DFT results

At the HSE06 level, Be on Si's site next to S on C's site in 4H-SiC (P63mc) (4H polytype, charge +1, spin 1/2, on the hexagonal site of Si and the quasi-cubic site of C, about C1 symmetry, nucleus: S with 1 Be at 2.09 Å and 3 Si at 2.17 to 2.19 Å, part of the defect, 3.08 Å from the atom with the most spin) (remark: the isotropic part lacks core polarization) shows a ³³S HFC tensor principal component (smallest in magnitude) of 1.23 MHz, a ³³S HFC tensor principal component (intermediate in magnitude) of 1.35 MHz and a largest-magnitude principal value of the ³³S hyperfine tensor of 10.9 MHz.
At the HSE06 level, a S_O-v_Hf pair in monoclinic HfO₂ (charge -1, spin 1/2, on the O site with 3 Hf at a mean 2.08 Å, about C1 symmetry, nucleus: S with 1 O at 1.61 Å and 2 Hf at 2.77 to 3.30 Å, part of the defect and with the most spin) (remark: this charge is never the stable one; the isotropic part lacks core polarization) shows a ³³S HFC tensor principal component (smallest in magnitude) of -33.4 MHz, a ³³S HFC tensor principal component (intermediate in magnitude) of -37.9 MHz and a largest-magnitude principal value of the ³³S hyperfine tensor of 182 MHz.